According to r²SCAN, the (001) La2Y3Pd2 surface in C2/m, monoclinic (Y-terminated, with Pd beneath) has a tensile surface stress averaged over directions of 0.4 N/m.